Computed values

We ran r²SCAN on Nb3In(110) (P4/mmm) (12.0-Å-thick slab) and found that its mean nearest-neighbor separation is 2.800 Å, its height difference between the highest and lowest nuclei in the film is 10.38 Å and its shortest interatomic distance is 2.712 Å.
We ran PBEsol+D3(BJ) on imiterite Ag2HgS2(010) (7.9-Å-thick slab) (remark: doubtful: it includes the strain energy of another functional's geometry) and found that its γ_surf is 0.91 J m⁻².